First-principles data

Calculations on Ga on Al's site next to Si on Al's site in α-Al2O3 in R-3c (charge 0, spin 1/2, about C3 symmetry, nucleus: Al with 6 O at 1.83 to 2.00 Å, 3.77 Å from the atom with the most spin, mean of 3 alike) with PBEsol on HSE06 geometries (remark: this charge is never the stable one) yield an integrated spin magnetization in the atom's Voronoi volume of 0.002 electrons.
Calculations on the reaction 1/2 Br2(g) → Br(surface) on initially unpassivated InP(110) with bromine adsorbed to an areal density of 5.4 atoms/nm² (A = 1.47 nm² per surface cell) with RPA@PBEsol//r2SCAN+rVV10 (remark: r2SCAN+rVV10 missed its lab check on metals; a rebuilt layer, which a real surface needn't reach) yield an average ΔE of reaction over the coverage range from zero to the present coverage of -1.57 eV.